HSE06 with spin–orbit coupling predicts that free carriers (electrons) in SrBiCuSe3 (P2_1/m) has a Seebeck coefficient S at T = 900 K and doping concentration 1e+18 cm⁻³ of -435 μV K⁻¹, a Seebeck coefficient S at T = 900 K and doping concentration 1e+19 cm⁻³ of -378 μV K⁻¹, a Seebeck coefficient S at T = 900 K and doping concentration 1e+20 cm⁻³ of -187 μV K⁻¹ and a Seebeck coefficient S at T = 900 K and doping concentration 1e+21 cm⁻³ of -48 μV K⁻¹.
HSE06 with spin–orbit coupling predicts that p-type conduction in Sr3Sc2TeO9 (P-3m1) has a Seebeck coefficient S at T = 900 K and doping concentration 1e+18 cm⁻³ of 797 μV K⁻¹, a Seebeck coefficient S at T = 900 K and doping concentration 1e+19 cm⁻³ of 599 μV K⁻¹, a Seebeck coefficient S at T = 900 K and doping concentration 1e+20 cm⁻³ of 402 μV K⁻¹ and a Seebeck coefficient S at T = 900 K and doping concentration 1e+21 cm⁻³ of 214 μV K⁻¹.
HSE06 with spin–orbit coupling gives holes in Sr5Te4S (I4/mmm) a Seebeck coefficient S at T = 900 K and doping concentration 1e+18 cm⁻³ of 577 μV K⁻¹, a Seebeck coefficient S at T = 900 K and doping concentration 1e+19 cm⁻³ of 381 μV K⁻¹, a Seebeck coefficient S at T = 900 K and doping concentration 1e+20 cm⁻³ of 200 μV K⁻¹ and a Seebeck coefficient S at T = 900 K and doping concentration 1e+21 cm⁻³ of 75 μV K⁻¹.
HSE06 with spin–orbit coupling gives p-type conduction in zircon-type CeSiO4 a Seebeck coefficient S at T = 900 K and doping concentration 1e+18 cm⁻³ of 851 μV K⁻¹, a Seebeck coefficient S at T = 900 K and doping concentration 1e+19 cm⁻³ of 652 μV K⁻¹, a Seebeck coefficient S at T = 900 K and doping concentration 1e+20 cm⁻³ of 454 μV K⁻¹ and a Seebeck coefficient S at T = 900 K and doping concentration 1e+21 cm⁻³ of 257 μV K⁻¹.